## ε-FeSi-type nickel monosilicide, (001) facet, 8.9 Å film
PW91 results
remark: doubtful: the average over energy may be far from the value at the Fermi level itself, and can even change the other way
N(E) within ~0.2 eV of EF: 0.372 states/eV per atom

## chalcopyrite magnesium germanium diphosphide, neutral vacancy on the phosphorus sublattice, 32-atom cell
PBE results
mean outward relaxation of the nearest neighbours around the defect: -0.048 angstrom
maximum change in position of a host atom: 0.238 angstrom

## TiMoN2 (P-3m1, no. 164), under +0.5% of biaxial strain in the (0001) plane
PBE results
N(E) within ~0.4 eV of EF: 0.382 states/eV per atom

## scandium orthoniobate (C2/c, no. 15)
r2SCAN results
V/N: 11.0 A^3/atom

## CuAu-ordered AlInAs2 (P-4m2), neutral As vacancy, under +2.4% of biaxial strain in the (001) plane (on the ordered crystal's own axes), 32-atom cell, from the pure elements
PBEsol results
formation energy: 3.18 eV

## WMoSe3Te (P3m1, no. 156), iodine dopant on a tellurium site (next to 3 Mo), 1 in 6
PBE+D3(BJ) results
length of lattice vector a: 3.326 angstrom
cell parameter along the c axis: 26.01 angstrom
mean distance between the dopant and its 3 nearest neighbours: 2.775 angstrom
atomic volume change ΔΩ/Ω0: 0.048 %

## MnNiF4 (Cmmm)
PBEsol results
maximum atom-resolved spin moment: 4.423 μB

## SnGeO4 (P21/c), (001) surface, 9.8 Å film
RPBE results
remark: doubtful: it includes the strain energy of another functional's geometry
surface energy per unit area: 1.11 J/m²

## palmierite-type Ba3Nb2O8 (R-3m)
PBE results
heat of formation: -3.01 eV per atom

## PtSn3P2 (P1, no. 1), germanium dopant on a phosphorus site (site 1 of 4), 12.5% Ge
PBEsol results
N(E) within ~0.4 eV of EF: 0.247 states/eV per atom

## HfZrTi2O8 (P2, no. 3)
PBEsol results
length of lattice vector a: 5.468 angstrom
b lattice parameter: 5.481 angstrom
cell parameter along the c axis: 5.746 angstrom
calculated density: 5.390 g cm⁻³
average nearest-neighbor distance: 1.946 angstrom
β (conventional cell): 118.0 degrees

## Ta2Co (I4/mcm, no. 140), (101) facet, 7.7 Å film
PBE results
surface energy per unit area: 2.77 J/m²

## AsP3 (Cm, no. 8)
PBE+D3(BJ) results
average distance from P to its 3 nearest neighbors: 2.286 angstrom
average distance from As to its 3 nearest neighbors: 2.369 angstrom

## beta-trigermanium tetranitride, (0001) facet, 4.6 Å film
HSE06@PBE results
ionization energy: 6.91 eV

## Cd4Te3Se (R3m), neutral Cd vacancy (site 2 of 2), under -3% of biaxial strain in the (111) plane, 32-atom cell, from the pure elements
r2SCAN results
remark: doubtful: it includes the strain energy of another functional's geometry
formation energy: 1.71 eV

## Al2AsBi (P3m1), (11-20) surface, 6.4 Å film
AM05 results
electron affinity (EA): 4.19 eV